Simulation summary

Within dielectric-dependent PBE0, the 4H-SiC–a-Ta0.8Tb0.2O2.3 interface (remark: a learned potential made the glass; 4f levels left out) is found to have a computed energy gap of the insulator of 5.810 eV.

Within dielectric-dependent PBE0, the GaN–a-Si0.8Al0.2O0.76N0.76 interface (remark: a learned potential made the glass) is found to have a computed energy gap of the insulator of 6.115 eV.

Within dielectric-dependent PBE0, the 4H-SiC–a-Ta0.6Ho0.4O2.1 interface (remark: a learned potential made the glass; 4f levels left out) is found to have a computed energy gap of the insulator of 5.858 eV.

Within dielectric-dependent PBE0, the GaN–a-Sc0.8Zr0.2O1.6 interface (remark: a learned potential made the glass) is found to have a computed energy gap of the insulator of 5.748 eV.

Within dielectric-dependent PBE0, the 4H-SiC–a-Ga0.6Ti0.4O1.7 interface (remark: a learned potential made the glass) is found to have a computed energy gap of the insulator of 5.566 eV.

Within dielectric-dependent PBE0, the 4H-SiC–a-Si0.8Ge0.2O2 interface (remark: a learned potential made the glass) is found to have a computed energy gap of the insulator of 8.888 eV.

Within dielectric-dependent PBE0, the monolayer MoSe2–a-BO1.29N0.14 interface (remark: a learned potential made the glass; this method failed its lab check) is found to have a computed energy gap of the insulator of 9.323 eV.

amorphous Sc0.6Sn0.4O1.7 on GaAs was studied in dielectric-dependent PBE0 (remark: a learned potential made the glass; this method failed its lab check), where its computed energy gap of the insulator equals 4.645 eV.

the GaN–a-Mg0.6Zr0.4O1.4 interface was studied in dielectric-dependent PBE0 (remark: a learned potential made the glass), where its computed energy gap of the insulator equals 6.016 eV.

the InGaAs2–a-LaYO3 interface was studied in dielectric-dependent PBE0 (remark: a learned potential made the glass; this method failed its lab check), where its computed energy gap of the insulator equals 5.386 eV.

amorphous Nb2Zr2O9 on GaN was studied in dielectric-dependent PBE0 (remark: a learned potential made the glass), where its computed energy gap of the insulator equals 5.342 eV.

the 4H-SiC–a-Al0.9Y0.1O0.91N0.39 interface was studied in dielectric-dependent PBE0 (remark: a learned potential made the glass), where its computed energy gap of the insulator equals 5.250 eV.